formula	case	theory	remark	equilibrium defect charge at E_F − E_V = 0, referenced to the 4H-SiC valence band [e]	stable charge q for a Fermi energy at the 4H-SiC conduction-band edge [e]
interstitial C near the interface of SiO2 on 4H-SiC(11-20)	6.3 Å into the 4H-SiC from interface 2, bonded to 1 C + 2 Si at charge +2, bonded to 1 C + 3 Si at charge -2	HSE06	one site in one model; shallow levels aren't counted	2	-2
V_O centre in the near-interface region of the Al2O3/4H-SiC(0001) system	0.8 Å from interface 1 on the amorphous Al2O3 side, Si-face (0001) 4H-SiC/Al2O3 interface	HISS	one site in one model; shallow levels aren't counted; includes a wider rearrangement of the stack; a lower structure may be missing	2	0.00